Calculated properties

Pt/InAlP2(110) interface | r2SCAN with HSE06 band edges (remark: this method failed a lab check: a barrier's change between two contacts on one III–V crystal; this method failed a lab check: a barrier's change between two nitrides or other such compounds on Si or Ge) | Ec − EF at the interface: 1.20 eV | EF − Ev at the interface: 1.03 eV
Pm-3m ScAl3(100)/P2_12_12_1 GeF2(011) Schottky contact | r2SCAN+rVV10 with HSE06 band edges (remark: this method failed a lab check: a barrier's change between two metals on one substrate) | Ec − EF at the interface: 2.29 eV | EF − Ev at the interface: 2.85 eV
Fm-3m Co(100) on P-4m2 AlGaAs2(001) [zincblende (100)] | r2SCAN+rVV10 with HSE06 band edges (remark: this method failed a lab check: a barrier's change between two metals on one substrate) | Ec − EF at the interface: 1.20 eV | EF − Ev at the interface: 0.548 eV
Pmmn CuTe(001) on P-4m2 Ga2AsP(100) [zincblende (110)], fit 2 | r2SCAN+rVV10 with HSE06 band edges (remark: this method failed a lab check: a barrier's change between two metals on one substrate) | Ec − EF at the interface: 1.56 eV | EF − Ev at the interface: 0.204 eV
Sb on CdSe(0001) | r2SCAN with HSE06 band edges (remark: this method failed a lab check: a barrier's change between two contacts on one III–V crystal; this method failed a lab check: a barrier's change between two nitrides or other such compounds on Si or Ge) | Ec − EF at the interface: -0.570 eV | EF − Ev at the interface: 1.98 eV
Im-3m Mo(110)/F-43m CdSe(110) Schottky contact | r2SCAN+rVV10 with HSE06 band edges (remark: this method failed a lab check: a barrier's change between two metals on one substrate) | Ec − EF at the interface: -0.365 eV | EF − Ev at the interface: 1.76 eV
Fm-3m Au(111)/I4_1/amd YPO4(110) Schottky contact | r2SCAN+rVV10 with HSE06 band edges (remark: this method failed a lab check: a barrier's change between two metals on one substrate) | Ec − EF at the interface: 3.86 eV | EF − Ev at the interface: 4.01 eV
monolayer ZrS3 on TaC(100) | r2SCAN+rVV10 with HSE06 band edges (remark: this method failed a lab check: a barrier's change between two contacts, against spectra) | Ec − EF at the interface: -0.00308 eV | EF − Ev at the interface: 2.03 eV